Compound	Symmetry	System	measured	Method	Remark	Result
AgCoZr4	P4/mcc, No. 124	zirconium-site hafnium, 1 out of 16	-	optB88-vdW	doubtful: it includes the strain energy of another functional's geometry	ΔE_sub 0.0 eV
BeY3CrS7	P63	neutral Cu interstitial, 24-atom cell	-	rVV10	not the ground state; doubtful: the moment doesn't fit the electron count, so bands are partly filled on this k-mesh	net spin magnetization integrated over the cell 5.502 Bohr magnetons; maximum local spin moment 2.583 Bohr magnetons
MgLaSn	P4/nmm	(100) surface, 9.2 Å film	-	MACE-MPA-0 (machine-learned potential)	-	surface energy 0.8 J/m²
Zr4C3P	R-3m, No. 166	neutral interstitial nitrogen atom, relative to the pure elements, supercell of 32 atoms	-	vdW-DF3-opt1	doubtful: it includes the strain energy of another functional's geometry	E_f 1.3 eV
Au2InSn	-	(100) film, about 8 Å thick ({11-20} on the underlying hexagonal axes)	-	LDA	doubtful	DOS within ~0.2 eV of EF 0.456 states/eV per atom
platinum(IV) selenide	R-3m, No. 166	platinum-site bismuth, 1 out of 8	-	r2SCAN+rVV10	-	ΔE_sub 1.3 eV
germanium(II) telluride	P3m1, No. 156	nanosheet, thickness of 3 layers	GeTe (R3m): electron affinity = 4.2 eV (2e+20 carriers per cm³, from Al-Al2O3-GeTe junction, tunnelling)	HSE06	doubtful	electron affinity 4.4 eV
InZr2N	Cmcm, No. 63	-	-	PBEsol	without LO-TO splitting	highest optical phonon frequency at Γ 528 cm^-1
HfGe5N8	R-3m, No. 166	-	-	r²SCAN	-	unit-cell edge length a 5.934 Å; lattice parameter c 14.55 Å
Ti5NbIr6	Immm	(010) surface, 10.5 Å film	-	PBEsol	-	DOS within ~0.2 eV of EF 0.609 states/eV per atom
Cu2HgSnSTe3	Cm	Cd substituting for Hg, 1 in 4	-	r²SCAN	-	ΔE_sub -0.8 eV
AlGa4Rh	I4/mcm, No. 140	-	-	r²SCAN	-	DOS within ~0.4 eV of EF 0.343 states/eV per atom; Voigt–Reuss–Hill shear modulus 30.03 GPa; modulus of elasticity (Hill average) 82.12 GPa; elastic modulus C11 152.7 GPa; elastic modulus C12 53.93 GPa; elastic modulus C13 82.03 GPa